Calculated properties

[WC] Cl18 K2 Rb1 V3 [Imm2, No. 44] (remark: doubtful: it includes the strain energy of another functional's geometry): mixing enthalpy with respect to F-43m KVCl6 and F-43m RbVCl6 = -0.009 meV per atom